Computed values

Formula	Case	Theory	Remark	Mean W–X distance (X = bonded atom) [Å]	Effective number of nearest neighbors around W	Mean Ti–X distance (X = bonded atom) [Å]	Effective number of nearest neighbors around Ti	Mean Ga–X distance (X = bonded atom) [Å]	Effective number of nearest neighbors around Ga
α-PbO2-type TiO2 with 2 Ga for Ti and 1 W for Ti in 16 formula units	lowest arrangement found, stress-free, space group P1	r2SCAN+rVV10	not checked against measurements; the α-PbO2-type cell's phonons weren't tested	1.898	5.6	1.937	5.5	1.973	5.8